DFT results

a Si vacancy near the SiO₂/4H-SiC interface, with SiO₂ on both polar faces (Si-terminated (0001) 4H-SiC/SiO₂ interface 1, site 3.2 Å from it on the 4H-SiC side, bonded to 4 C) was studied in DFT (r2SCAN) (remark: one site in one model; a metastable level in HSE06; the defect moves or rebonds away from this site; the same calculation in HSE06 missed its lab check), where its thermodynamic charge-state transition energy (+1/0) measured from the valence band top of 4H-SiC equals 1.60 eV and its thermodynamic charge-state transition energy (0/-1) measured from the valence band top of 4H-SiC equals 0.83 eV.

Within DFT (r2SCAN), a near-interface V_O at the 4H-SiC(0001)/Al₂O₃ interface (0.5 Å into the amorphous Al2O3 from interface 2, the C face, (000-1), of 4H-SiC against Al2O3, at a site bonded to 1 Al + 1 C) (remark: one site in one model; not converged with the cell's size; the same calculation in HSE06 missed its lab check) is found to have a thermodynamic charge-state transition energy (0/-2) measured from the valence band top of 4H-SiC of 1.02 eV.